DFT results

* ZnTi (P-6m2): DFT (PBEsol) atomic volume 16 Å3/atom
* Hf3Sn8Ti (P422, no. 89): DFT (PBEsol) atomic volume 24 Å3/atom